Simulation summary

B3LYP-D4/C-PCM run on aqueous-phase TS1 for cleavage of the Sc-O bond of the Sc2O3 cluster model ScCl2(H2O)-OSc(OH)2(H2O) by H2O2, with the O-O bond of H2O2 conserved, 3 further explicit waters, etchant at 1 mol/L, a path on which the metal first binds the new group; at this point: Sc-O forms finished: scandium–oxygen separation along the bond to the leaving group = 2.130 Å, imaginary frequency (absolute value) = 117 cm⁻¹, interatomic distance r(Sc-O) for the developing bond = 2.766 Å, attack angle relative to the bond to the leaving group = 69 degrees